crystal & space group & case & functional & remark & γ_surf [J/m2] & lab value \\
\hline
MnFeNi2 (110) surface & Pmmm & 8.0-Å-thick slab & SevenNet-0 (machine-learned potential) & not the ground state & 1.45 & - \\
tetragonal scheelite BiVO4 & I41/a & (001) surface, 11.6 Å film & PET-OMat-S (machine-learned potential) & - & 0.32 & - \\
Sr2PbO4-type cadmium stannate (010) surface & - & 14.9-Å-thick slab & PET-MAD-S 1.6 (machine-learned potential) & - & 1.10 & - \\
NbMo2 (100) surface & Fmmm & 4.8-Å-thick slab & DFT (LDA) & doubtful: it includes the strain energy of another functional's geometry & 3.48 & - \\
PdNiBi2 (10-10) surface & P-3m1 & 7.4-Å-thick slab & DFT (PBE) & - & 0.65 & - \\
PdNiGeSi (110) surface & Pmm2 & 9.3-Å-thick slab & DFT (PBEsol) & - & 0.91 & - \\
θ-aluminum oxide (110) surface & - & 5.7-Å-thick slab & SevenNet-0+D3(BJ) (machine-learned potential) & - & 1.75 & Al2O3 (phase not stated): mean surface energy 0.9 J/m² \\
TiRuSi (001) surface & Pnma & 10.9-Å-thick slab & DFT (r2SCAN) & doubtful: it includes the strain energy of another functional's geometry & 2.61 & - \\
Cu2InAlSe4 & P-3m1 & (11-20) surface, 7.9 Å film & DFT (LDA) & doubtful: it includes the strain energy of another functional's geometry & 0.46 & - \\
YAlSi (110) surface & Cmcm & 11.2-Å-thick slab & PET-OMat-S (machine-learned potential) & - & 1.32 & - \\
CdZnS2 (11-20) surface & P3m1 & 4.0-Å-thick slab & PET-MAD-S 1.6 (machine-learned potential) & - & 0.36 & - \\
Cs2FI (100) surface & P4/mbm & 8.7-Å-thick slab & vdW-DF-C09 & - & 0.27 & - \\
W & Im-3m & (110) surface, 6.7 Å film & DFT (LDA) & doubtful: it includes the strain energy of another functional's geometry & 3.76 & W (Im-3m): mean surface energy 2.9 J/m² (crystal-vapor) \\
α-LiSiNO (100) surface & - & 7.9-Å-thick slab & DFT (r2SCAN) & - & 1.75 & - \\
InGaNAs (11-20) surface & R3m & 7.2-Å-thick slab & PET-OMat-S (machine-learned potential) & - & -0.04 & - \\
rubidium hexafluorostannate (10-10) surface & P-3m1 & 5.4-Å-thick slab & DFT (PBE) & - & 0.17 & - \\